| compound | space group | theory | result |
|---|---|---|---|
| tetragonal zirconium titanium carbide ZrTi3C4 | I4/mmm, #139 | r2SCAN | bulk resistivity at room temperature 18.3 μΩ cm |
| tetragonal PdAu2Zn intermetallic | P4mm, #99 | r2SCAN | formation energy -0.27 eV atom⁻¹ |